DFT results

formula & space group & method & electron effective mass [m₀] \\
\hline
Na$_2$Hf(PO$_4$)$_2$ & P$\bar{3}$, #147 & r²SCAN & 2.70 \\
CsCoZrSe$_3$ & P2$_1$/m, #11 & r2SCAN+rVV10 & 0.68 \\
Ba$_2$HfF$_8$ & Pnma, #62 & r²SCAN & 9.40 \\
ferruccite (sodium fluoroborate) & Cmcm, #63 & r²SCAN & 0.64 \\
CuHgH$_2$F$_6$ & P2$_1$/c, #14 & r²SCAN & 10.00 \\
Tl$_3$Sc$_2$CrS$_6$ & C2/m, #12 & r²SCAN & 1.80 \\
Li$_4$Np$_3$Se$_8$ & R$\bar{3}$m, #166 & r2SCAN+rVV10 & 24.00 \\
NaTl$_3$Mo$_2$O$_8$ & P$\bar{3}$m1, #164 & r²SCAN & 2.20 \\
NaTmMo$_2$O$_8$ & I$\bar{4}$, #82 & r²SCAN & 2.30 \\
Li4(OH)3I & P21/m & r²SCAN & 0.49 \\
K$_2$HgZnF$_6$ & Fm$\bar{3}$m, #225 & r²SCAN & 0.49 \\
C$_6$H$_6$NO$_6$PZn & P2$_1$/m, #11 & r2SCAN+rVV10 & 13.00 \\
Tl$_2$InCl$_3$ & Cmcm, #63 & r2SCAN+rVV10 & 0.53 \\
As2O3 & P21 & r2SCAN+rVV10 & 0.96 \\
ScMoF$_6$ & Fm$\bar{3}$m, #225 & r2SCAN+U & 1.80 \\
CaCdSnO4 & Imma & r²SCAN & 0.34 \\